formula	space group	functional	C11 [GPa]	C12 [GPa]	C13 [GPa]	C33 [GPa]	C44 [GPa]	C14 [GPa]
CdCl2-type nickel(II) iodide	R-3m	r2SCAN+U+rVV10	77.0	20.5	7.0	26.9	7.2	-2.2